Simulation summary

- MgCd4Te5 in I-4m2, tetragonal: r2SCAN+rVV10 and r2SCAN centre wavenumber of the strongest Raman band 59 1/cm, percentage share of the strongest Raman line in the spectrum's area 24, Raman efficiency of the strongest peak 74 ×10⁻⁹ per cm per sr, total Raman scattering efficiency 310 ×10⁻⁹ per cm per sr, Tr(ε∞)/3 6.86
- LiPdIn2 in Fm-3m, cubic: r2SCAN meta-GGA centre wavenumber of the strongest Raman band 125 1/cm
- SiAsSe in Pnna: r2SCAN+rVV10 and r2SCAN centre wavenumber of the strongest Raman band 207 1/cm, percentage share of the strongest Raman line in the spectrum's area 46, Raman efficiency of the strongest peak 5100 ×10⁻⁹ per cm per sr, total Raman scattering efficiency 11000 ×10⁻⁹ per cm per sr, Tr(ε∞)/3 7.55
- MgCd2ZnSe4 in I-4, tetragonal: r2SCAN+rVV10 and r2SCAN centre wavenumber of the strongest Raman band 70 1/cm, percentage share of the strongest Raman line in the spectrum's area 38, Raman efficiency of the strongest peak 170 ×10⁻⁹ per cm per sr, total Raman scattering efficiency 450 ×10⁻⁹ per cm per sr, Tr(ε∞)/3 5.77
- Sr2ZnSb2 in Cmc21, orthorhombic: r2SCAN+rVV10 and r2SCAN centre wavenumber of the strongest Raman band 111 1/cm, percentage share of the strongest Raman line in the spectrum's area 20, Raman efficiency of the strongest peak 1900 ×10⁻⁹ per cm per sr, total Raman scattering efficiency 9700 ×10⁻⁹ per cm per sr, Tr(ε∞)/3 10.26
- In7AlP8 in F-43m, cubic: r2SCAN+rVV10 and r2SCAN centre wavenumber of the strongest Raman band 305 1/cm, percentage share of the strongest Raman line in the spectrum's area 45, Raman efficiency of the strongest peak 710 ×10⁻⁹ per cm per sr, total Raman scattering efficiency 1600 ×10⁻⁹ per cm per sr, Tr(ε∞)/3 9.20
- Ba(SCN)Cl·H2O in Pnma: r2SCAN+rVV10 and r2SCAN centre wavenumber of the strongest Raman band 2119 1/cm, percentage share of the strongest Raman line in the spectrum's area 14, Raman efficiency of the strongest peak 120 ×10⁻⁹ per cm per sr, total Raman scattering efficiency 870 ×10⁻⁹ per cm per sr, Tr(ε∞)/3 3.00
- ZnIn2Te2Se2 in P1: r2SCAN+rVV10 and r2SCAN centre wavenumber of the strongest Raman band 117 1/cm, percentage share of the strongest Raman line in the spectrum's area 48, Raman efficiency of the strongest peak 8700 ×10⁻⁹ per cm per sr, total Raman scattering efficiency 18000 ×10⁻⁹ per cm per sr, Tr(ε∞)/3 7.89
- Ba3CrO6 in Cmc21, orthorhombic: r2SCAN meta-GGA centre wavenumber of the strongest Raman band 873 1/cm, percentage share of the strongest Raman line in the spectrum's area 36, Raman efficiency of the strongest peak 8500 ×10⁻⁹ per cm per sr, total Raman scattering efficiency 24000 ×10⁻⁹ per cm per sr, Tr(ε∞)/3 3.99
- Cu3P11 in Cm, monoclinic: r2SCAN meta-GGA centre wavenumber of the strongest Raman band 412 1/cm, percentage share of the strongest Raman line in the spectrum's area 17, Raman efficiency of the strongest peak 5900 ×10⁻⁹ per cm per sr, total Raman scattering efficiency 35000 ×10⁻⁹ per cm per sr, Tr(ε∞)/3 12.48
- HfZrS6 in Pm: r2SCAN+rVV10 and r2SCAN centre wavenumber of the strongest Raman band 536 1/cm, percentage share of the strongest Raman line in the spectrum's area 35, Raman efficiency of the strongest peak 2800 ×10⁻⁹ per cm per sr, total Raman scattering efficiency 8100 ×10⁻⁹ per cm per sr, Tr(ε∞)/3 6.89
- C12H24CaCl2N6O7 in C2, monoclinic: r2SCAN+rVV10 and r2SCAN centre wavenumber of the strongest Raman band 3486 1/cm, percentage share of the strongest Raman line in the spectrum's area 6, Raman efficiency of the strongest peak 42 ×10⁻⁹ per cm per sr, total Raman scattering efficiency 650 ×10⁻⁹ per cm per sr, Tr(ε∞)/3 2.55